Calculated properties

## CsCu6Ge2 [P4/mmm, no. 123]
r2SCAN results
volume: 19 A^3/atom

## Ag6Ga7O14 [R-3, no. 148]
r2SCAN results
formation energy: -1.4 eV/atom

## Li4CaSi2S2 [P-3m1]
HSE06 results
calculated band-gap energy: 1.3 eV

## ZnBe4Te5 [I-4, no. 82]
r2SCAN results
formation energy: -0.5 eV/atom

## K2NaSrCaY3Mn4O16 [P1]
r2SCAN results
remark: the magnetic order is undecided
site magnetic moment (max.): 2.39 μ_B
saturation magnetization: 0.41 T
energetic preference for ferromagnetism over the lowest-lying alternative ordering: 0.0 meV per magnetic atom

## Rb2UBr6 [P2_1/c, no. 14]
r2SCAN+U results
ρ_calc: 4.22 g/cm³
E_hull (compound itself excluded from the hull): -57 meV atom⁻¹

## Mg2TiO2N [I4/mmm, no. 139]
r2SCAN+rVV10 results
total magnetic moment per atom: 0.0 μ_B/atom

## Rh2SnTe [P2_1, no. 4]
r2SCAN+rVV10 results
ρ_calc: 10.24 g/cm³
E_hull (compound itself excluded from the hull): 218 meV atom⁻¹
atomisation energy per atom: 4.67 eV/atom
total density of states (TDOS) at EF: 0.41 per eV per atom

## hexagonal BiPO4 [P3121]
r2SCAN results
ρ_calc: 5.51 g/cm³
E_hull (compound itself excluded from the hull): 10 meV atom⁻¹
atomisation energy per atom: 4.92 eV/atom
lab value: density 5.534 g/cm³ (ximengite, X-ray)

## MnFeCo2Ni2GaGe [P-4m2, no. 115]
r2SCAN results
E_hull (compound itself excluded from the hull): 38 meV atom⁻¹
atomisation energy per atom: 4.44 eV/atom
total density of states (TDOS) at EF: 0.45 per eV per atom

## La2AgPO2 [C2/m]
r2SCAN results
calculated min. direct gap: 1.04 eV

## CsTi9B12Sb6 [P-31m, no. 162]
r2SCAN+rVV10 results
bulk modulus: 79 GPa

## Sr9Bi2Te6 [P-1, no. 2], neutral Te vacancy, Te-rich
r2SCAN+rVV10 results
formation energy E_f: 4.5 eV

## TlCd2O2(BO3) [C2/m, no. 12], (110) face
r2SCAN results
remark: may be polar
E_surf: 1.0 J/m^2

## BaSi4O9 [C2/m, no. 12]
HSE06 results
calculated min. direct gap: 6.76 eV
calculated Eg (with SOC): 6.66 eV

## Pb2BiVO6(310) [Cmc2_1, no. 36]
r2SCAN results
remark: perhaps lowered by a distortion
E_surf: 0.3 J/m^2

## Y3Pt8Al19(10-12) [P6_3/mmc, no. 194]
r2SCAN results
work function φ: 4.2 eV

## Hf3Re3N [Fd-3m]
PBEsol results
bulk modulus: 247 GPa

## Zr2BeAl3 [R-3m, no. 166]
r2SCAN results
total magnetic moment per atom: 0.0 μ_B/atom

## HfO2 [Pca2_1, no. 29]
derived from HSE06, and from the study of self-trapping (r2SCAN, with the carrier's self-interaction removed), with any spin-orbit correction results
calculated conduction band minimum relative to the small hole polaron level, with any spin-orbit correction to Eg: 4.42 eV

## Pd2PtCu4 [R-3m, no. 166]
r2SCAN results
E_hull (compound itself excluded from the hull): 47 meV atom⁻¹
atomisation energy per atom: 4.30 eV/atom
total density of states (TDOS) at EF: 0.42 per eV per atom

## Mn5B2As [I4/mcm]
r2SCAN results
bulk modulus: 124 GPa

## Ca9Si4O16(O2) [P2_1, no. 4]
HSE06 results
formation energy: -3.0 eV/atom

## SiTe [Cmc2_1, no. 36]
HSE06 results
calculated min. direct gap: 1.11 eV
calculated Eg (with SOC): 0.96 eV
lab value: SiTe (amorphous): optical gap 1.24 eV (mobility edge to mobility edge transition, pump-probe reflectivity)